Calculated properties

rutile-type calcium chloride | HSE06@PBE | calculated band gap: 6.99 eV [experiment: CaCl2 (Pnnm): band gap 10.5 eV (single crystal, XPS and quantum yield)]
AlGaHgSc in Pmmm | HISS | bulk modulus: 88 GPa